Calculated properties

crystal	symmetry	method	result
MgScSe2	P-3m1, no. 164	r²SCAN	enthalpy of formation -1.62 eV/atom
MgSeO3·2H2O	P21/c, no. 14	r²SCAN	average Bader volume per Mg atom 4.7 Å^3; average Bader volume per H atom 1.8 Å^3; average Bader volume per Se atom 15.1 Å^3; average Bader volume per O atom 15.9 Å^3
Mn3O4F2	P-1, no. 2	HSE06	calculated Eg 1.30 eV
LaIn3Bi2	C2/c	r²SCAN+rVV10	occupation n_5d per La atom 2.2; mean energy of the filled lanthanum 5d states measured from the Fermi level -2.33 eV; occupation n_4f per La atom 0.2; mean energy of the filled lanthanum 4f states measured from the Fermi level -1.26 eV; occupation n_5s per In atom 1.3; mean energy of the filled indium 5s states measured from the Fermi level -4.99 eV